compound  symmetry  functional  bulk modulus B_0 [GPa]
Ca₄PoSe₃  R-3m, #166  r2SCAN meta-GGA  47